compound; symmetry; case; method; result; expt.
intermetallic Ru₂PtGa₄; Amm2; -; DFT-r2SCAN; average volume per atom 14.0 Å^3/atom; -
FeB (iron boride); I4₁/amd; (001) face; DFT-r2SCAN; workfunction 4.50 eV; FeB (Pnma): work function 3.6 eV